DFT results

* TaRuCoAl (P4mm): DFT-PBE energy of formation -0.49 eV/atom
* C15 ZrV$_2$ (Fd-3m), -2.4% biaxial strain parallel to (001): DFT (LDA) density of states within about 0.2 eV of the Fermi level 1.643 states/eV per atom, energy relative to the unstrained cell 7.085 meV/atom, mean in-plane stress, positive in tension -2.943 GPa
* lanthanum disilicate (La$_2$Si$_2$O$_7$) (P2$_1$/m): DFT-PBEsol bulk modulus 99 GPa
* ordered Ge$_{0.4}$Si$_{0.6}$ (C2/m): PET-MAD-S 1.6 (machine-learned potential) volume 21.1 Å³/atom
* Hf$_2$ZrGeSi$_2$N$_8$ (C2): PET-OMAD-S (machine-learned potential) volume 11.9 Å³/atom
* ordered Ba$_{0.5}$Sr$_{0.5}$ZrO$_3$ (P4/mmm): DFT (LDA) energy of formation -3.76 eV/atom
* ordered Sn$_{0.5}$Ge$_{0.5}$Se (R-3m), +1% biaxial strain parallel to (0001): DFT-PBEsol strain normal to the (0001) plane -0.961 %
* W3MoO12 (R-3): DFT-PBEsol computed band gap 0.36 eV
* ordered Ge$_{0.3}$Si$_{0.7}$ (Cm), uniaxial strain ε = +1.2% along [100]: Tersoff (force field) energy relative to the unstrained cell 1.435 meV/atom, uniaxial stress, positive in tension 1.829 GPa
* LiCdSn (P6$_3$/mmc): MACE-MPA-0 (machine-learned potential) energy of formation -0.19 eV/atom
* MoS2, sheet, +1.6% biaxial strain in its plane: HSE06@PBE ionization energy 6.08 eV
* In$_3$PAs$_2$ (Imm2): DFT-PBE bulk modulus 52 GPa